{"formula": "HfNiSi2", "sg": "Pmn2_1", "case": "aluminum substitutional on nickel (Al(Ni)), x_Al = 25%", "xc": "r2SCAN+rVV10+SOC", "DOS near E_F (about ±0.4 eV) [states/eV per atom]": 0.398}
{"formula": "rhombohedral germanium monotelluride", "case": "(11-20) face, 8.5 Å slab", "xc": "DFT (PBE)", "calculated direct gap E_g,dir [eV]": 0.827}
{"formula": "NbMoAs4", "sg": "C2/m", "case": "(100) face, 8.4 Å slab", "xc": "DFT (PBE)", "DOS near E_F (about ±0.2 eV) [states/eV per atom]": 0.698}
{"formula": "AuGaO3", "sg": "Cc", "case": "(010) face, 6.3 Å slab", "xc": "PBE+D3(BJ)", "calculated direct gap E_g,dir [eV]": 1.633}
{"formula": "MgCd3Zn2O6", "sg": "P3m1", "case": "neutral vacant oxygen site (Va(O)) (site 3 of 6), 36-atom simulation cell, with respect to the elemental phases", "xc": "DFT (r2SCAN)", "E_form [eV]": 2.49}
{"formula": "m-zirconium dioxide", "case": "(010) face, 5.2 Å slab", "xc": "DFT (PBE)", "remark": "doubtful: it includes the strain energy of another functional's geometry", "specific surface energy [J/m²]": 2.26, "observed": "ZrO2 (monoclinic, P21/c): mean surface energy = 1.9 J/m² (surface enthalpy, derived from calorimetric data)"}
{"formula": "WTiC2", "sg": "R-3m", "case": "(10-10) face, 4.4 Å slab", "xc": "DFT (PBEsol)", "DOS near E_F (about ±0.2 eV) [states/eV per atom]": 0.435}
{"formula": "SiO2", "case": "(100) film, about 13 Å thick, with Se for the outermost O", "xc": "PBEsol+D3(BJ)", "calculated E_gap [eV]": 0.00}